Calculated properties

Formula  Space group  Method  Result  experiment
rhombohedral alite (tricalcium silicate)  -  Boltzmann equation in the hybrid HSE06  coherence (tunnelling) conductivity normalised to total κ_L at 300 K (HSE06 + BTE) 21.23 %; max-to-min anisotropy ratio of the phonon thermal conductivity at 300 K from HSE06 BTE calculations 1.11; min. principal κ_L (300 K, BTE, HSE06) 2.49 W m⁻¹ K⁻¹; average fractional linewidth Γ/ω at T = 300 K from the HSE06 phonon BTE 2.79 %; orientation-averaged phonon thermal conductivity at 300 K calculated with the HSE06 hybrid functional 2.7 W m⁻¹ K⁻¹  -
Al6Ge5  R-3c, No. 167  Boltzmann equation in the hybrid HSE06  coherence (tunnelling) conductivity normalised to total κ_L at 300 K (HSE06 + BTE) 4.33 %; max-to-min anisotropy ratio of the phonon thermal conductivity at 300 K from HSE06 BTE calculations 1.16; min. principal κ_L (300 K, BTE, HSE06) 6.07 W m⁻¹ K⁻¹; average frequency-normalised phonon broadening at 300 K at the HSE06 level 2.0 %; average κ_L at 300 K (HSE06, BTE) 6.39 W m⁻¹ K⁻¹  -
AlAs2Ge2LiSi5  C2/m, No. 12  Boltzmann equation in the hybrid HSE06  coherence (tunnelling) conductivity normalised to total κ_L at 300 K (HSE06 + BTE) 2.00 %; average frequency-normalised phonon broadening at 300 K at the HSE06 level 1.0 %; average κ_L at 300 K (HSE06, BTE) 10.73 W m⁻¹ K⁻¹  -
CuK5O4  P-1, No. 2  Boltzmann equation in the hybrid HSE06  coherence (tunnelling) conductivity normalised to total κ_L at 300 K (HSE06 + BTE) 31.31 %; max-to-min anisotropy ratio of the phonon thermal conductivity at 300 K from HSE06 BTE calculations 1.53; min. principal κ_L (300 K, BTE, HSE06) 0.87 W m⁻¹ K⁻¹; average fractional linewidth Γ/ω at T = 300 K from the HSE06 phonon BTE 5.58 %; orientation-averaged phonon thermal conductivity at 300 K calculated with the HSE06 hybrid functional 1.1 W m⁻¹ K⁻¹  -
scandium aluminate (ScAlO3)  Pna21, No. 33  Boltzmann equation in the hybrid HSE06  coherence (tunnelling) conductivity normalised to total κ_L at 300 K (HSE06 + BTE) 17.97 %; max-to-min anisotropy ratio of the phonon thermal conductivity at 300 K from HSE06 BTE calculations 1.49; min. principal κ_L (300 K, BTE, HSE06) 4.13 W m⁻¹ K⁻¹; average fractional linewidth Γ/ω at T = 300 K from the HSE06 phonon BTE 1.60 %; average κ_L at 300 K (HSE06, BTE) 4.94 W m⁻¹ K⁻¹; average lattice thermal conductivity at 300 K for a grain size of 20 nm (HSE06) 2.8 W m⁻¹ K⁻¹  -
zircon-type lanthanum vanadate  -  Boltzmann equation in the hybrid HSE06  coherence (tunnelling) conductivity normalised to total κ_L at 300 K (HSE06 + BTE) 4.00 %; max-to-min anisotropy ratio of the phonon thermal conductivity at 300 K from HSE06 BTE calculations 1.52; min. principal κ_L (300 K, BTE, HSE06) 6.68 W m⁻¹ K⁻¹; average frequency-normalised phonon broadening at 300 K at the HSE06 level 1.7 %; orientation-averaged phonon thermal conductivity at 300 K calculated with the HSE06 hybrid functional 7.83 W m⁻¹ K⁻¹  -
CaSnO3  Pnma  Boltzmann equation in the hybrid HSE06  coherence (tunnelling) conductivity normalised to total κ_L at 300 K (HSE06 + BTE) 8.14 %; max-to-min anisotropy ratio of the phonon thermal conductivity at 300 K from HSE06 BTE calculations 1.11; min. principal κ_L (300 K, BTE, HSE06) 6.27 W m⁻¹ K⁻¹; average fractional linewidth Γ/ω at T = 300 K from the HSE06 phonon BTE 2.06 %; orientation-averaged phonon thermal conductivity at 300 K calculated with the HSE06 hybrid functional 6.67 W m⁻¹ K⁻¹  thermal conductivity 0.03 W/(cm K) (337.4 K, specimen density 5.08 g/cm3, 0.57% water absorption, second run)
ordered Mg0.75Cd0.25O  Pmn21, No. 31  Boltzmann equation in the hybrid HSE06  coherence (tunnelling) conductivity normalised to total κ_L at 300 K (HSE06 + BTE) 1.36 %; max-to-min anisotropy ratio of the phonon thermal conductivity at 300 K from HSE06 BTE calculations 1.26; min. principal κ_L (300 K, BTE, HSE06) 20.47 W m⁻¹ K⁻¹; average fractional linewidth Γ/ω at T = 300 K from the HSE06 phonon BTE 0.71 %; orientation-averaged phonon thermal conductivity at 300 K calculated with the HSE06 hybrid functional 22.7 W m⁻¹ K⁻¹  -